DFT results

Task: estimate the CCSD(T)//ωB97X-D3(BJ) result for the gas-phase dissociative ionization e⁻ + butyrolactone → C4H5O2⁺ (SMILES O=C1[CH]CCO1) (rearranged) + H + 2 e⁻ (parent molecule: γ-butyrolactone).
Answer: 0 K thermochemical threshold energy 12.59 eV

Task: estimate the PBE0-D3(BJ)//ωB97X-D3(BJ) result for the gas-phase dissociative ionization e⁻ + Cu(hfac)(vtms) → Cu(vtms) + hfac⁺ (rearranged) + 2 e⁻ (hfac: hexafluoroacetylacetonato, vtms: vinyltrimethylsilane) (remark: not checked against measurements).
Answer: 0 K thermochemical threshold energy 15.15 eV